Calculated properties

r²SCAN+rVV10 gives a shorted FeCAP made of (001)-oriented Pca21 Hf₀.₅Zr₀.₅O₂ and (0001)-oriented, zirconium-terminated ZrB₂ electrodes (8 cation planes thick, ordered alloy, AlB2-type ZrB2 strained to fit the film, abrupt single-domain model, polarization counted from cubic fluorite, polarized from bottom to top, with one O moved from the film's outermost layer into the electrode at the top interface, one per 79 Å², neutral cell, planes counted from the interface that the polarization points away from) (remark: not checked against measurements; the moved atom left the layer that it was put in; the film became distorted at an interface) a defect-induced band-edge shift in cation plane 7 (referenced to E_F) of 0.27 eV and a defect-induced band-edge shift in cation plane 8 (referenced to E_F) of 0.15 eV. r²SCAN+rVV10 gives a w-AlN(0001) parallel-plate capacitor (CoAl(110) plates, shorted, V = 0) (8 cation planes thick, CsCl-type CoAl strained to fit the film, abrupt single-domain model, polarized from bottom to top, with one N vacancy in the outermost layer at the bottom interface, one per 42 Å², neutral cell, planes counted from the interface that the polarization points away from) (remark: not checked against measurements) a defect-induced band-edge shift in cation plane 7 (referenced to E_F) of -0.06 eV and a defect-induced band-edge shift in cation plane 8 (referenced to E_F) of -0.02 eV.